compound, symmetry, method, result
Hf4PdZr, P4/mmm, r²SCAN, states at Fermi level with spin-orbit coupling 0.93 per eV per atom
Au2Ba8In3, Cmmm, r²SCAN, permittivity at 633 nm (ε1) -3.6; permittivity at 633 nm (ε2) 13